Computed values

[HSE06 (relaxed in HSE06)] Cl interstitial in 3:2:1 (In:Ga:Zn) amorphous In-Ga-Zn oxide (remark: a learned potential made the glass; not checked against measurements; a lower hop is often missed; one hop doesn't show how mobile it is): standard deviation across sites of the lowest single-hop activation energy of Cl, charge -1 = 0.60 eV